Simulation summary

HSE predicts that Pu2InNaCl8 in P2/m has a calculated minimum direct band gap of 2.64 eV.
r2SCAN+rVV10 gives ZrRb2Te3 in P21/c a calculated minimum direct band gap of 0.56 eV and a calculated band gap with SOC of 0.45 eV.
r2SCAN+rVV10 gives InICl2 in C2/m a calculated minimum direct band gap of 2.90 eV and a calculated band gap with SOC of 2.60 eV.
HSE gives Mn3Mg2O8 in R3m a calculated minimum direct band gap of 3.22 eV.